r2SCAN gives Ba2 O6 Rh1 Zr1 (#225) a theoretical whole band gap of the insulating spin of 2.11 eV.
r2SCAN gives Bi3 Mn1 Na4 S8 (#166) a theoretical whole band gap of the insulating spin of 2.18 eV.
r2SCAN+rVV10 predicts that Cl8 Np1 Rb1 Tl2 (#10) has a theoretical whole band gap of the insulating spin of 1.95 eV.
r2SCAN+U gives V6O11 (Cmcm) a theoretical whole band gap of the insulating spin of 2.92 eV.
r2SCAN gives Ce1 H5 Mn1 (#63) a theoretical whole band gap of the insulating spin of 1.59 eV.